Calculated properties

Q: What does r²SCAN give for ordered Sr0.75Ca0.25Zn2 (space group R3m, No. 160)?
A: The absorption of a small sphere in water (400 to 700 nm) is 29 μm²/μm³ and the absorption of a small sphere in water (700 to 1350 nm) is 2.7 μm²/μm³.

Q: What does r²SCAN give for In5Mg (space group P4/mmm, No. 123)?
A: The absorption of a small sphere in water (400 to 700 nm) is 3.6 μm²/μm³ and the absorption of a small sphere in water (700 to 1350 nm) is 0.96 μm²/μm³.

Q: What does r²SCAN give for Sc2RuAu (space group P4/mmm)?
A: The absorption of a small sphere in water (400 to 700 nm) is 17 μm²/μm³ and the absorption of a small sphere in water (700 to 1350 nm) is 7.3 μm²/μm³.

Q: What does r²SCAN give for Pt2RhNb (space group P4/mmm, No. 123)?
A: The absorption of a small sphere in water (400 to 700 nm) is 6.2 μm²/μm³ and the absorption of a small sphere in water (700 to 1350 nm) is 2.6 μm²/μm³.

Task: estimate the r2SCAN+rVV10 result for Te3Se (space group C2/m).
Answer: absorption of a small sphere in water (400 to 700 nm) 3.7 μm²/μm³ and absorption of a small sphere in water (700 to 1350 nm) 0.99 μm²/μm³

Q: What does r²SCAN give for AlPdIrTi (space group F-43m, No. 216)?
A: The absorption of a small sphere in water (400 to 700 nm) is 12 μm²/μm³ and the absorption of a small sphere in water (700 to 1350 nm) is 8.2 μm²/μm³.

Task: estimate the r²SCAN result for Sn3Ni5Sr (space group Cmcm, No. 63).
Answer: absorption of a small sphere in water (400 to 700 nm) 25 μm²/μm³ and absorption of a small sphere in water (700 to 1350 nm) 6.0 μm²/μm³

Task: estimate the r²SCAN result for Zn5Ga7 (space group C2/m).
Answer: absorption of a small sphere in water (400 to 700 nm) 2.7 μm²/μm³ and absorption of a small sphere in water (700 to 1350 nm) 0.76 μm²/μm³